Calculated properties

When ZnSi2Bi2 [P1] is calculated with r2SCAN+rVV10, the formation energy is 0.07 eV/atom.
We ran HSE06 hybrid DFT on CaCr2O4 [Pmma] and found that its formation energy is -2.60 eV/atom. When CaCr2O4 (phase not stated) is measured, the formation enthalpy is -2.709 eV/atom (298 K).
When In2N5NbZn2 [Pna21] is calculated with r2SCAN meta-GGA, the formation energy is -0.39 eV/atom.
We ran r2SCAN meta-GGA on Ca3O5Zr [Pnma] and found that its formation energy is -3.34 eV/atom.
We ran r2SCAN+rVV10 on Cu5S4Te [P-3m1] and found that its formation energy is -0.23 eV/atom.
We ran r2SCAN+rVV10 on Cu5GaO3S [P21/c] and found that its formation energy is -0.80 eV/atom.
When Ag6ClF23Na6 [Cm] is calculated with r2SCAN meta-GGA, the formation energy is -1.85 eV/atom.
We ran r2SCAN meta-GGA on θ-CuGa2 and found that its formation energy is -0.08 eV/atom.